Relaxed structures from a DFT study of interstitial H at the As core of the Frank partial of vacancy type in GaAs (F-43m)

They can include metastable forms and reference structures, such as a clean host or a free molecule. Learned potentials proposed many of the starting structures, and made any amorphous part.

The defect in the dipole's cell (As308Ga308H, charge -1), relaxed in r2SCAN:
617
Lattice="21.3215 -21.2769 -1.8854 20.0624 21.2769 1.9412 0 0 16.0337" pbc="T T T"
As 23.971 -11.876 0.049
Ga 26.29 -11.042 0.027
As 26.293 -8.584 0.032
Ga 28.54 -7.616 0.007
As 33.069 -7.457 0.032
Ga 7.866 -6.626 0.048
As 28.514 -5.206 0.022
Ga 24.009 -4.543 0.04
As 7.917 -4.166 0.042
Ga 30.557 -3.881 0.034
As 35.279 -3.736 0.049
Ga 3.358 -2.955 0.028
As 24.104 -2.109 0.038
Ga 29.544 -1.698 0.033
Ga 26.366 -1.223 0.021
As 3.5 -0.471 0.027
As 37.707 -0.355 0.047
As 19.104 -18.343 0.09
Ga 21.493 -17.581 0.092
As 21.584 -15.118 0.071
Ga 23.943 -14.341 0.057
Ga 16.945 -14.097 0.076
As 17 -11.632 0.07
Ga 19.346 -10.945 0.065
Ga 12.43 -10.39 0.069
As 19.379 -8.496 0.062
As 12.442 -7.938 0.079
Ga 21.7 -7.752 0.052
Ga 14.807 -7.372 0.057
Ga 35.272 -6.263 0.051
As 21.709 -5.307 0.052
As 14.833 -4.94 0.053
Ga 17.18 -4.321 0.063
Ga 10.264 -3.518 0.124
Ga 37.637 -2.852 0.054
As 17.236 -1.903 0.073
Ga 19.55 -1.17 0.056
Ga 8.443 0.14 0.057
Ga 12.599 -0.615 0.24
Ga 14.977 2.13 0.224
As 10.339 -1.206 0.839
As 12.641 1.772 0.868
Ga 9.475 7.561 1.784
As 7.359 6.181 1.939
As 14.093 7.655 1.923
As 9.534 10.023 1.875
As 16.307 11.027 1.949
Ga 11.684 11.33 1.911
Ga 27.46 -14.291 2.033
As 27.474 -11.788 2.04
Ga 29.687 -10.625 2.013
As 29.761 -8.161 2.03
Ga 25.152 -7.767 2.039
Ga 31.892 -6.786 2.039
As 25.153 -5.315 2.041
Ga 27.412 -4.387 2.025
As 31.889 -4.274 2.04
As 4.491 -3.839 2.036
Ga 6.874 -3.146 2.028
Ga 34.053 -2.935 2.046
As 27.731 -1.955 2.028
Ga 22.992 -1.248 2.044
As 7.043 -0.633 2.028
As 34.063 -0.305 2.039
Ga 4.747 0.315 2.044
Ga 38.952 0.453 2.046
Ga 31.874 0.995 2.029
As 22.993 1.18 2.044
Ga 25.299 1.955 2.032
As 4.959 2.817 2.012
As 32.156 3.478 2.021
Ga 7.38 3.599 2.01
Ga 34.54 4.034 2.023
As 25.304 4.362 2.023
As 18.545 4.529 2.042
Ga 27.648 4.931 2.02
Ga 20.83 5.307 2.026
As 34.651 6.52 2.012
As 27.726 7.364 2.005
As 20.848 7.746 1.992
Ga 30.104 7.871 2.008
Ga 23.161 8.484 1.996
Ga 16.337 8.584 1.961
As 30.125 10.327 2
As 23.188 10.926 1.982
Ga 25.528 11.611 1.99
Ga 18.612 11.867 1.963
As 25.564 14.055 1.982
As 18.636 14.323 1.954
Ga 20.977 15.106 1.965
As 21.045 17.565 1.956
As 22.673 -18.406 2.103
Ga 17.936 -17.489 2.092
As 25.116 -15.145 2.069
As 18.062 -15.01 2.079
Ga 20.424 -14.277 2.076
As 20.48 -11.813 2.067
As 13.546 -11.331 2.067
Ga 22.816 -11.045 2.055
Ga 15.898 -10.709 2.073
As 22.842 -8.586 2.053
As 15.921 -8.259 2.071
As 8.969 -7.567 2.055
Ga 18.267 -7.617 2.067
Ga 11.338 -7.009 2.092
As 18.292 -5.181 2.067
As 11.359 -4.569 2.101
Ga 20.606 -4.451 2.058
Ga 13.743 -4.112 2.083
As 20.685 -2.014 2.055
As 13.805 -1.719 2.101
Ga 16.146 -1.085 2.105
As 16.276 1.313 2.098
Ga 18.531 2.098 2.066
Ga 13.998 5.259 2.122
As 11.576 4.739 2.526
As 12.754 1.501 3.378
As 10.852 6.876 3.661
Ga 12.895 8.276 3.904
As 12.89 10.71 3.922
As 15.147 14.249 3.943
As 17.501 17.599 3.947
As 19.97 20.878 3.941
Ga 26.275 -11.039 4.044
As 26.282 -8.579 4.047
Ga 28.515 -7.583 4.027
As 33.073 -7.469 4.041
As 28.499 -5.184 4.038
Ga 24.014 -4.545 4.048
As 7.905 -4.157 4.046
Ga 30.554 -3.879 4.042
As 35.278 -3.736 4.048
Ga 3.341 -2.96 4.028
As 24.108 -2.111 4.049
Ga 29.542 -1.697 4.017
Ga 26.371 -1.229 4.042
As 3.453 -0.476 4.018
As 37.705 -0.353 4.049
Ga 1.134 0.397 4.007
As 30.535 0.5 4.038
Ga 35.357 0.516 4.034
As 26.402 1.152 4.045
Ga 15.044 2.109 4.025
As 8.555 2.596 4.033
As 35.615 3.048 4.031
Ga 3.747 3.653 3.993
As 28.738 4.12 4.043
As 21.92 4.455 4.037
Ga 31.125 4.483 4.037
Ga 24.224 5.195 4.043
Ga 17.434 5.347 4.044
As 31.212 6.941 4.017
Ga 33.576 7.487 4.017
As 24.273 7.624 4.001
As 17.44 7.78 3.985
Ga 26.612 8.279 3.988
Ga 19.735 8.587 3.997
As 26.642 10.71 3.987
As 19.747 11.034 3.975
Ga 29.015 11.257 4.001
Ga 15.129 11.771 3.951
Ga 22.073 11.797 3.983
As 22.115 14.252 3.973
Ga 24.468 14.97 3.985
Ga 17.465 15.13 3.955
Ga 19.871 18.401 3.955
As 19.101 -18.342 4.102
Ga 21.49 -17.581 4.106
As 21.578 -15.117 4.086
Ga 23.935 -14.339 4.074
Ga 16.945 -14.104 4.082
As 23.96 -11.874 4.064
As 17.002 -11.64 4.074
Ga 19.348 -10.949 4.072
Ga 12.445 -10.409 4.072
As 19.382 -8.499 4.068
As 12.466 -7.968 4.069
Ga 21.704 -7.755 4.059
Ga 14.822 -7.371 4.092
Ga 7.863 -6.627 4.051
Ga 35.273 -6.265 4.056
As 21.714 -5.31 4.059
As 14.854 -4.938 4.104
Ga 17.2 -4.328 4.085
Ga 10.284 -3.654 4.144
Ga 37.635 -2.85 4.061
As 17.286 -1.911 4.091
Ga 19.586 -1.166 4.069
Ga 12.714 -0.796 4.101
Ga 8.225 0.084 4.096
As 19.574 1.265 4.094
Ga 21.868 2.021 4.051
As 15.175 4.504 4.083
Ga 11.03 3.083 4.238
As 10.35 -1.233 4.753
Ga 28.615 1.829 4.8
Ga 9.56 7.323 5.782
As 9.598 9.875 5.831
As 7.349 6.141 5.896
As 13.995 7.524 5.936
Ga 11.683 11.309 5.924
Ga 27.495 -14.314 6.042
As 27.489 -11.805 6.034
Ga 29.717 -10.669 5.956
As 29.774 -8.189 6.004
Ga 31.891 -6.783 6.038
Ga 27.409 -4.378 6.047
As 31.889 -4.269 6.046
As 4.47 -3.848 6.036
Ga 6.843 -3.167 6.049
As 27.746 -1.95 6.047
As 34.127 -0.335 6.049
Ga 4.66 0.333 6.024
Ga 31.935 0.874 6.039
Ga 25.228 1.915 6.04
As 4.95 2.818 5.995
As 32.153 3.414 6.03
Ga 7.38 3.587 6.004
Ga 34.527 4.023 6.034
As 25.346 4.343 6.028
Ga 27.674 5.064 6.025
Ga 20.81 5.293 6.041
As 34.65 6.51 6.024
As 27.711 7.46 6.012
As 20.859 7.736 5.998
Ga 30.107 7.887 6.016
Ga 16.249 8.515 5.979
Ga 23.17 8.484 6.003
As 30.135 10.337 6.007
As 23.189 10.924 5.989
As 16.281 10.979 5.961
Ga 25.534 11.589 5.996
Ga 18.589 11.843 5.974
As 25.564 14.041 5.989
As 18.623 14.305 5.963
Ga 20.965 15.095 5.972
As 21.032 17.557 5.964
As 22.687 -18.406 6.111
Ga 17.934 -17.487 6.104
As 25.136 -15.148 6.073
As 18.058 -15.007 6.092
Ga 20.419 -14.275 6.089
As 20.476 -11.811 6.08
As 13.545 -11.331 6.085
Ga 22.811 -11.041 6.069
Ga 15.902 -10.732 6.082
As 22.839 -8.583 6.067
As 15.934 -8.29 6.081
Ga 25.148 -7.761 6.053
As 8.975 -7.57 6.057
Ga 18.275 -7.63 6.079
Ga 11.362 -7.089 6.081
As 25.151 -5.31 6.055
As 18.304 -5.198 6.083
As 11.412 -4.663 6.074
Ga 20.613 -4.462 6.069
Ga 13.746 -4.007 6.1
Ga 34.07 -2.95 6.054
As 20.686 -2.028 6.075
As 13.851 -1.561 6.128
Ga 22.99 -1.259 6.059
Ga 16.203 -1.035 6.088
As 6.921 -0.638 6.061
Ga 38.942 0.454 6.062
As 22.952 1.168 6.052
As 16.064 1.369 6.131
Ga 18.394 2.108 6.079
As 18.511 4.535 6.068
Ga 13.898 5.074 6.067
As 12.107 3.436 6.372
As 10.383 -1.189 7.312
Ga 28.616 1.831 7.273
As 10.705 6.859 7.84
Ga 8.329 0.193 7.937
Ga 12.829 8.198 7.933
As 12.873 10.662 7.933
Ga 26.29 -11.043 8.045
As 26.292 -8.584 8.049
Ga 28.539 -7.616 8.024
As 33.069 -7.457 8.048
As 28.513 -5.207 8.039
As 7.916 -4.168 8.04
Ga 10.282 -3.615 7.968
Ga 3.348 -2.958 8.04
Ga 26.368 -1.224 8.044
As 3.47 -0.472 8.044
Ga 1.144 0.398 8.028
As 30.534 0.5 8.038
As 26.403 1.156 8.035
As 8.585 2.816 8.036
As 35.615 3.047 8.041
Ga 3.769 3.651 8.001
As 28.736 4.124 8.013
As 21.927 4.451 8.039
Ga 31.124 4.482 8.019
Ga 24.229 5.194 8.015
As 31.212 6.939 8.018
Ga 33.575 7.487 8.028
As 24.272 7.623 8.013
As 17.448 7.78 7.98
Ga 26.611 8.277 8.033
Ga 19.742 8.584 7.991
As 26.641 10.709 8.012
As 19.749 11.032 7.98
Ga 29.014 11.252 8.008
Ga 15.108 11.755 7.956
Ga 22.073 11.794 7.989
As 15.138 14.242 7.951
As 22.111 14.248 7.979
Ga 24.462 14.961 7.984
Ga 17.458 15.126 7.963
As 17.495 17.598 7.955
Ga 19.867 18.401 7.964
As 19.965 20.88 7.96
As 19.106 -18.342 8.109
Ga 21.496 -17.582 8.112
As 21.584 -15.118 8.09
Ga 23.944 -14.342 8.078
Ga 16.946 -14.098 8.098
As 23.97 -11.877 8.068
As 17.002 -11.634 8.094
Ga 19.347 -10.947 8.087
Ga 12.434 -10.41 8.094
As 19.381 -8.497 8.088
As 12.455 -7.963 8.101
Ga 21.702 -7.753 8.074
Ga 14.82 -7.389 8.076
Ga 7.869 -6.637 8.057
Ga 35.272 -6.263 8.068
As 21.711 -5.308 8.077
As 14.854 -4.96 8.075
Ga 24.011 -4.544 8.062
Ga 17.197 -4.329 8.083
Ga 30.556 -3.882 8.052
As 35.278 -3.736 8.067
Ga 37.636 -2.851 8.073
As 24.106 -2.11 8.066
As 17.264 -1.911 8.098
Ga 29.544 -1.699 8.052
Ga 19.572 -1.173 8.082
Ga 12.698 -0.592 8.094
As 37.705 -0.354 8.072
Ga 35.357 0.515 8.065
As 19.576 1.259 8.052
Ga 21.87 2.017 8.055
As 15.114 4.522 8.112
Ga 17.388 5.349 8.077
Ga 14.963 2.117 8.228
Ga 10.732 4.347 8.153
As 12.61 1.741 8.882
Ga 9.474 7.566 9.8
As 7.359 6.185 9.95
As 14.093 7.656 9.937
As 9.533 10.026 9.891
Ga 11.684 11.331 9.928
Ga 29.688 -10.626 10.032
As 29.762 -8.161 10.048
As 11.339 -4.521 10.045
Ga 27.413 -4.387 10.045
As 4.495 -3.838 10.043
Ga 6.882 -3.169 10.039
As 27.733 -1.955 10.049
As 13.749 -1.72 10.046
As 7.102 -0.649 9.98
Ga 4.777 0.317 10.015
Ga 31.873 0.995 10.048
Ga 25.298 1.954 10.05
As 4.966 2.818 10.021
As 32.156 3.478 10.039
Ga 7.38 3.608 10.025
Ga 34.541 4.033 10.044
As 25.302 4.361 10.039
Ga 27.647 4.929 10.037
Ga 20.828 5.305 10.041
As 34.652 6.519 10.037
As 27.725 7.361 10.021
As 20.847 7.744 10.009
Ga 30.103 7.867 10.023
Ga 23.161 8.483 10.013
Ga 16.338 8.583 9.977
As 30.126 10.322 10.015
As 23.188 10.926 9.998
As 16.306 11.026 9.965
Ga 25.529 11.608 10.004
Ga 18.611 11.866 9.98
As 25.564 14.055 9.992
As 18.634 14.322 9.97
Ga 20.975 15.104 9.98
As 21.039 17.564 9.972
As 22.686 -18.409 10.121
Ga 17.938 -17.49 10.112
As 25.123 -15.153 10.086
As 18.063 -15.011 10.1
Ga 20.426 -14.278 10.096
Ga 27.465 -14.295 10.053
As 20.481 -11.814 10.087
As 27.475 -11.79 10.056
As 13.543 -11.323 10.1
Ga 22.818 -11.046 10.074
Ga 15.897 -10.707 10.096
As 22.844 -8.588 10.073
As 15.918 -8.256 10.101
Ga 25.153 -7.768 10.058
As 8.961 -7.568 10.069
Ga 18.265 -7.615 10.091
Ga 11.32 -6.984 10.07
Ga 31.893 -6.786 10.057
As 25.155 -5.317 10.061
As 18.288 -5.178 10.098
Ga 20.603 -4.45 10.082
As 31.889 -4.275 10.057
Ga 13.739 -4.115 10.08
Ga 34.053 -2.935 10.064
As 20.677 -2.014 10.091
Ga 22.987 -1.249 10.071
Ga 16.11 -1.078 10.087
As 34.062 -0.305 10.059
Ga 38.956 0.454 10.072
As 22.991 1.179 10.062
As 16.266 1.317 10.105
Ga 18.529 2.096 10.077
As 18.542 4.526 10.058
Ga 13.997 5.261 10.139
As 11.573 4.745 10.546
As 12.776 1.518 11.39
As 10.85 6.881 11.677
Ga 12.898 8.276 11.921
As 12.891 10.711 11.939
Ga 28.516 -7.583 12.045
Ga 3.364 -2.957 12.048
Ga 29.543 -1.697 12.035
As 3.529 -0.474 12.034
Ga 8.215 0.121 12.049
Ga 1.183 0.393 12.023
Ga 15.06 2.126 12.042
As 8.556 2.618 12.045
Ga 3.761 3.643 12.017
As 31.211 6.942 12.035
Ga 33.574 7.492 12.043
As 24.273 7.623 12.018
As 17.442 7.785 12.002
Ga 26.612 8.278 12.004
Ga 19.737 8.589 12.014
As 26.641 10.711 12.003
As 19.749 11.037 11.991
Ga 29.015 11.253 12.015
Ga 15.13 11.771 11.968
Ga 22.075 11.799 11.999
As 15.148 14.25 11.96
As 22.117 14.254 11.988
Ga 24.472 14.968 11.997
Ga 17.466 15.13 11.973
As 17.503 17.6 11.965
Ga 19.875 18.401 11.975
As 19.976 20.878 11.973
As 19.108 -18.343 12.119
Ga 21.498 -17.585 12.124
As 21.583 -15.121 12.102
Ga 23.941 -14.344 12.091
Ga 16.944 -14.103 12.1
As 23.963 -11.878 12.08
As 17.001 -11.637 12.094
Ga 26.278 -11.042 12.062
Ga 19.347 -10.948 12.091
Ga 12.432 -10.363 12.09
As 26.285 -8.581 12.064
As 19.381 -8.498 12.089
As 12.434 -7.904 12.089
Ga 21.703 -7.755 12.078
As 33.075 -7.47 12.058
Ga 14.802 -7.35 12.11
Ga 7.85 -6.644 12.072
Ga 35.274 -6.265 12.073
As 21.712 -5.31 12.08
As 28.502 -5.184 12.056
As 14.819 -4.912 12.129
Ga 24.013 -4.546 12.067
Ga 17.172 -4.313 12.102
As 7.886 -4.18 12.064
Ga 30.556 -3.877 12.06
Ga 10.258 -3.681 12.105
As 35.279 -3.736 12.065
Ga 37.637 -2.851 12.079
As 24.107 -2.112 12.071
As 17.21 -1.893 12.114
Ga 19.532 -1.165 12.088
Ga 26.369 -1.228 12.062
Ga 12.729 -0.785 12.062
As 37.706 -0.354 12.07
As 30.534 0.501 12.056
Ga 35.358 0.516 12.053
As 26.401 1.152 12.063
As 19.562 1.266 12.109
Ga 21.861 2.018 12.067
As 35.617 3.047 12.05
As 28.737 4.121 12.06
As 15.18 4.517 12.101
As 21.917 4.453 12.053
Ga 31.124 4.484 12.055
Ga 24.222 5.193 12.059
Ga 17.439 5.352 12.061
As 10.332 -1.237 12.324
Ga 11.039 3.087 12.26
Ga 28.614 1.831 12.817
H 10.321 -1.219 13.84
Ga 9.562 7.322 13.806
As 9.6 9.874 13.849
As 7.354 6.139 13.916
Ga 11.685 11.308 13.942
Ga 29.718 -10.671 13.974
As 29.776 -8.191 14.021
As 4.97 2.809 14.019
As 32.153 3.415 14.047
Ga 7.393 3.585 14.043
As 25.345 4.344 14.045
Ga 27.673 5.067 14.042
As 34.649 6.512 14.044
As 13.996 7.526 13.955
As 27.712 7.463 14.029
As 20.858 7.734 14.015
Ga 30.108 7.892 14.033
Ga 16.251 8.518 13.996
Ga 23.169 8.481 14.02
As 30.132 10.345 14.025
As 23.187 10.922 14.006
As 16.283 10.982 13.978
Ga 25.53 11.584 14.014
Ga 18.592 11.846 13.991
As 25.555 14.034 14.006
As 18.628 14.309 13.98
Ga 20.972 15.1 13.99
As 21.048 17.562 13.979
As 22.694 -18.408 14.13
Ga 17.935 -17.488 14.118
As 25.14 -15.152 14.089
As 18.06 -15.008 14.107
Ga 20.421 -14.276 14.103
Ga 27.499 -14.316 14.062
As 20.478 -11.812 14.095
As 27.491 -11.807 14.052
As 13.537 -11.312 14.094
Ga 22.813 -11.043 14.084
Ga 15.896 -10.72 14.097
As 22.841 -8.584 14.082
As 15.921 -8.276 14.095
Ga 25.15 -7.762 14.069
As 8.97 -7.56 14.081
Ga 18.265 -7.622 14.092
Ga 11.338 -6.992 14.115
Ga 31.892 -6.784 14.055
As 25.153 -5.312 14.071
As 18.287 -5.188 14.094
As 11.342 -4.545 14.143
Ga 20.6 -4.458 14.083
Ga 27.41 -4.378 14.063
As 31.891 -4.27 14.063
Ga 13.696 -3.967 14.126
As 4.49 -3.839 14.058
Ga 6.872 -3.16 14.08
Ga 34.07 -2.951 14.071
As 20.664 -2.024 14.082
As 27.748 -1.95 14.062
Ga 22.973 -1.258 14.07
Ga 16.096 -1.03 14.126
As 7.059 -0.64 14.105
As 34.125 -0.336 14.065
Ga 4.759 0.312 14.06
Ga 38.957 0.453 14.074
Ga 31.934 0.875 14.056
As 22.947 1.169 14.068
Ga 25.225 1.915 14.056
Ga 18.386 2.106 14.098
Ga 34.526 4.024 14.052
As 18.511 4.535 14.086
Ga 13.905 5.076 14.091
Ga 20.809 5.291 14.058
As 13.713 -1.519 14.19
As 16.053 1.376 14.153
As 12.114 3.437 14.396
Ga 28.614 1.832 15.29
As 10.709 6.85 15.859
Ga 1.167 0.394 16.036
Ga 3.776 3.645 16.021
As 28.736 4.126 16.029
Ga 31.124 4.485 16.035
Ga 24.229 5.195 16.032
As 31.211 6.943 16.035
Ga 33.571 7.5 16.04
As 24.273 7.625 16.03
As 17.454 7.79 15.997
Ga 12.827 8.196 15.952
Ga 19.746 8.591 16.008
As 12.874 10.66 15.951
As 26.642 10.713 16.03
As 19.752 11.038 15.997
Ga 29.015 11.263 16.029
Ga 15.109 11.756 15.973
Ga 22.077 11.8 16.007
As 15.141 14.243 15.968
As 22.117 14.254 15.997
Ga 24.469 14.969 16.007
Ga 17.462 15.127 15.98
As 17.503 17.599 15.971
Ga 19.878 18.401 15.98
As 19.988 20.879 15.968
As 30.533 0.501 16.054
Ga 35.359 0.514 16.077
As 26.402 1.157 16.051
As 19.571 1.261 16.071
Ga 21.866 2.017 16.072
As 8.601 2.806 16.071
As 35.616 3.046 16.055
As 15.13 4.533 16.132
As 21.927 4.452 16.057
Ga 17.397 5.361 16.094
Ga 26.612 8.281 16.05
Ga 10.72 4.33 16.177
